First-principles data

According to CCSD(T)//ωB97X-D3(BJ), dissociative electron attachment to gas-phase MoHF₂ yielding MoF₂⁻ + H (remark: not checked against measurements; a ground state's spin is unsure) has a 0 K thermochemical threshold energy of 1.25 eV.

According to ωB97M-V//ωB97X-D3(BJ), the gas-phase dissociative electron attachment e⁻ + SnCp → Sn + Cp⁻ (remark: not checked against measurements; an atom's spin-orbit lowering may be too small) has a 0 K thermochemical threshold energy of 0.54 eV.